compound & space group & case & theory & remark & result \\
\hline
MgScZr2 & P4mm & (110) surface, 8.9 Å film & HSE06 & doubtful: it includes the strain energy of another functional's geometry & E$_{surf}$ 1.37 J/m2 \\
(001)-oriented orthorhombic Mg$_6$Sn$_5$Bi surface & Immm, No. 71 & 7.2 Å film & r2SCAN & doubtful & density of states within about 0.2 eV of the Fermi energy 0.394 states/eV per atom \\